First-principles data

We ran PW91 on ordered Sn₀.₃₇₅Si₀.₁₂₅Ge₀.₅ (P-43m) (remark: doubtful: it includes the strain energy of another functional's geometry) and found that its E_form is 0.06 eV atom⁻¹.
We ran PBEsol on the (010) surface of W3GeSi5 (Cm) (6.8 Å film) and found that its E_surf is 2.42 J m-2.